Computed values

Q: What does transition-state theory on r2SCAN+rVV10 (no better than guessing on published processes) give for the initial uptake of dichlorobis(cyclopentadienyl)hafnium with no inhibitor on bare Cu(111) versus amorphous Ta2O5 with 4.7 OH per nm² (precursor at 10 Pa) (remark: this method missed its lab check on sticking probabilities; first steps on ideal surfaces, not a film's selectivity; one patch of a glass that a learned potential made; the limits are for a further step that takes 1 s or no time; the slab has a lower form; this approach missed its lab check on selectivity; uptake on Cu(111) may be too high)?
A: The lower bound on the base-10 logarithm of the uptake rate on Cu(111) relative to Ta2O5 at 150 °C is -3.1, the lower bound on the base-10 logarithm of the uptake rate on Cu(111) relative to Ta2O5 at 250 °C is -5.3, the lower bound on the base-10 logarithm of the uptake rate on Cu(111) relative to Ta2O5 at 350 °C is -4.6, the upper bound of log_10(r_Cu(111)/r_Ta2O5), r = uptake rate, at 150 °C is 0.0, the upper bound of log_10(r_Cu(111)/r_Ta2O5), r = uptake rate, at 250 °C is 0.1 and the upper bound of log_10(r_Cu(111)/r_Ta2O5), r = uptake rate, at 350 °C is 0.5.